First-principles data

When NpAsTe in I4/mmm is calculated with r2SCAN+rVV10, the theoretical density is 9.47 g/cm³, the energy relative to the most stable decomposition products is -84 meV/atom, the cohesive energy Ec is 4.63 eV per atom and the density of states at the Fermi level is 0.40 per eV per atom. When ScVB4 in P6/mmm is calculated with DFT (r2SCAN), the theoretical density is 4.39 g/cm³, the energy relative to the most stable decomposition products is -45 meV/atom, the cohesive energy Ec is 6.46 eV per atom and the density of states at the Fermi level is 0.21 per eV per atom. When SrGeTeO6 in P312 is calculated with r2SCAN+rVV10, the theoretical density is 5.31 g/cm³, the energy relative to the most stable decomposition products is -54 meV/atom and the cohesive energy Ec is 4.88 eV per atom. Experimentally, GeO2 (P3121) has a density of 4.28 g/cm³ (hexagonal quartz-like) and a cohesive energy of 4.9094 eV per atom (hexagonal, 0 K). When hexagonal germanium oxide is calculated with r2SCAN+rVV10, the theoretical density is 4.39 g/cm³ and the cohesive energy Ec is 5.05 eV per atom.